Computed values

Me-amd/Ru(0001) adlayer system, 1.59 nm² cell, Me-amd: N,N'-dimethylacetamidinate; rev-vdW-DF2; work function (0.6 per nm²) 4.25 eV; mean Bader charge per adsorbate (0.6 per nm²) -0.32 e; work function (1.3 per nm²) 3.50 eV; mean Bader charge per adsorbate (1.3 per nm²) -0.38 e; work function (1.9 per nm²) 3.10 eV; mean Bader charge per adsorbate (1.9 per nm²) -0.43 e
single Ti atom adsorbed on a free-standing 2H-WS$_2$ monolayer at +4% biaxial strain; HSE (remark: such sites, shapes and spins missed their lab check); net spin moment (charge +2) 2 μB; distance from the Ti atom to its nearest neighbour, S (charge +2) 2.46 Å; height of the Ti atom above the sheet's outer atomic plane (charge +2) 1.51 Å; Bader charge of the Ti atom (charge +2) 1.42 e; net spin moment (charge +1) 3 μB; distance from the Ti atom to its nearest neighbour, S (charge +1) 2.46 Å
amorphous In-Ga mixed oxide with a molar In-to-Ga ratio of 1:1, In atom (bonded to 6 O at 2.06 to 2.30 Å), defect-free, quenched sample 2; LAK on r2SCAN geometries (remark: such values missed their lab check, which had only other elements; a learned potential made the glass); quadrupole coupling C_Q of ¹¹⁵In -204 MHz
single Cl-for-O substitution in amorphous-phase In$_2$O$_3$, at an O site originally bonded to In at 2.05 Å, In at 2.11 Å, In at 2.20 Å, In at 2.23 Å, Fermi level at the conduction band minimum, against ½Cl2 and ½O2; HSE (remark: a learned potential made the glass; not checked against measurements; one site in one model; the ion has left its site, so it's more like an interstitial near a neutral vacancy); formation energy (charge -1) 4.00 eV